amorphous GeS2, reaction S-S + CH3OH → S-OCH3 + H-S of one molecule with one S-S bond, at one 2.05 Å bond picked as typical, with the attacked S bonded to 1 S and 1 Ge, and the leaving S to 1 S and 1 Ge at an angle of 93° to the bond, at the transition state by r2SCAN+rVV10 (remark: a learned potential made the glass; the highest of 2 saddles) -> q$_{Bader}$(attacked S) 0.39 e, AIM charge on the departing sulfur atom -0.21 e, partial charge (Bader) on the molecule's O -1.06 e, net Bader charge on the transferring H 0.05 e